initially bare Mo(100), then modified (added S: 5.1 per nm²), recoil ejection of Mo from the surface, kick along the outward normal to the Mo atom, which has 9 Mo-Mo and 2 Mo-S bonds to the surface and lies 1.06 Å below the highest atom, 0.79 nm² cell at 0 K, one trajectory after a recoil of 7.681 eV by r²SCAN molecular dynamics → kinetic energy of the Mo along the normal (at 149.39 fs) 0.74 eV, kinetic energy of the Mo along the normal (at 196.1 fs) 0.45 eV, kinetic energy of the Mo along the normal (at 251.31 fs) 0.36 eV